Calculated properties

Compound; Symmetry; Theory; Result
L12 Pt3Pd; -; r²SCAN; "magnetisation 0.23 T; spin polarisation at Fermi level -32 %"
C16H12BrNO; P-1; r²SCAN+rVV10; "elastic constant (C11) 12.0 GPa; elastic constant (C12) 12.3 GPa; elastic constant (C13) 10.5 GPa; elastic constant (C22) 19.4 GPa; elastic constant (C23) 10.8 GPa; elastic constant (C33) 28.1 GPa"
Cu2Sc3Ge4; C2/m; r²SCAN; "electrons per atom (filled shells, Sc 3d) 1.9; band centre from the Fermi level (filled shells, Sc 3d) -2.26 eV; electrons per atom (filled shells, Cu 3d) 9.7; band centre from the Fermi level (filled shells, Cu 3d) -3.92 eV; electrons per atom (filled shells, Ge 4s) 1.4; band centre from the Fermi level (filled shells, Ge 4s) -9.28 eV"
C8H12CaN2O8; P21/c; r²SCAN+rVV10; volume 8.7 Å³/atom
ScCo2Si2; I4/mmm; r²SCAN; "nearest neighbours (Co–Si) 2.22 Å; nearest neighbours (Sc–Si) 2.90 Å"
ZrCu2Se2S; C2/m; r²SCAN; "mean Bader basin volume (Cu) 13.7 Å³; mean Bader basin volume (Zr) 13.3 Å³; mean Bader basin volume (Se) 29.0 Å³; mean Bader basin volume (S) 26.2 Å³"
ordered In0.5Ga0.5S; I4/mcm; HSE06; calculated band gap 0.47 eV
Th3BSe2; C2/m; r²SCAN+rVV10; "electrons per atom (filled shells, Th 6d) 2.7; band centre from the Fermi level (filled shells, Th 6d) -2.81 eV; electrons per atom (filled shells, Th 5f) 0.5; band centre from the Fermi level (filled shells, Th 5f) -1.93 eV; electrons per atom (filled shells, B 2p) 2.4; band centre from the Fermi level (filled shells, B 2p) -1.47 eV"
Pa2TlNa3Se6; C2/m; r²SCAN+rVV10; "energy above hull 60 meV/atom; cohesive energy 4.37 eV/atom; density 6.09 g/cm³; formation energy with spin-orbit coupling -1.382 eV/atom"
HfCrCuS4; Imma; r²SCAN; "electron density of states mass 0.35 m_e; effective density of conduction states at 300 K 5.3e+18 per cm³; distance to the next conduction band of its spin 0.20 eV; hole mass 0.83 m_e; hole density of states mass 1.3 m_e; effective density of valence states at 300 K 3.7e+19 per cm³"
Ti2PdSn; P4/mmm; r²SCAN; states at the Fermi level 0.56 per eV per atom
Mg2EuH6; P4/mmm; r²SCAN; "absorption of a small sphere in water (400 to 700 nm) 6.1 μm²/μm³; absorption of a small sphere in water (700 to 1350 nm) 2.7 μm²/μm³"
Fe2Mn2Ti2GeSi; P-4m2; r²SCAN; states at the Fermi level 0.54 per eV per atom
MgPdIn2; Cmcm; r²SCAN; "shear modulus 26.0 GPa; Young's modulus 69.4 GPa; Poisson ratio 0.34; density 7.37 g/cm³; hydrostatic bulk modulus 63.2 GPa; universal anisotropy index 3.8"
AuLaS2; C2/m; r²SCAN+rVV10; bulk modulus 43 GPa
BiGaAsO6; P-31c; r²SCAN; "electrons per atom (filled shells, Ga 4p) 0.7; band centre from the Fermi level (filled shells, Ga 4p) -4.48 eV; electrons per atom (filled shells, As 4s) 0.7; band centre from the Fermi level (filled shells, As 4s) -9.91 eV; electrons per atom (filled shells, As 4p) 1.1; band centre from the Fermi level (filled shells, As 4p) -5.89 eV"